Simulation summary

## crystalline Pt3W electrode on HfO2, with 4.5 interfacial O atoms per nm²
r2SCAN results
remark: a learned potential made the glass; this method failed its lab check
gate electrode EWF: 5.374 eV

## crystalline NbW electrode on HfO2, with 2 interfacial O atoms per nm²
r2SCAN results
remark: a learned potential made the glass; this method failed its lab check
gate electrode EWF: 4.004 eV

## Fe3Y on amorphous Al2O3
r2SCAN results
remark: a learned potential made the glass; this method failed a lab check: effective work function on HfO₂
gate electrode EWF: 3.545 eV

## Ba3Sc electrode on HfO2
r2SCAN results
remark: a learned potential made the glass; this method failed a lab check: effective work function on HfO₂
gate electrode EWF: 3.259 eV

## crystalline Pd3Zr on amorphous ZrO2 with 2 O/nm² between them
r2SCAN results
remark: a learned potential made the glass; this method failed its lab check
gate electrode EWF: 4.245 eV

## crystalline WZr electrode on HfO2, with 4.5 interfacial O atoms per nm²
r2SCAN results
remark: a learned potential made the glass; this method failed its lab check
gate electrode EWF: 3.591 eV

## Sb3Sr electrode on HfSiO4
r2SCAN results
remark: a learned potential made the glass; this method failed a lab check: effective work function on HfO₂
gate electrode EWF: 3.845 eV

## crystalline Zr3TiN4 on amorphous HfO2 with 4.5 O/nm² between them
r2SCAN results
remark: a learned potential made the glass; this method failed its lab check
gate electrode EWF: 4.349 eV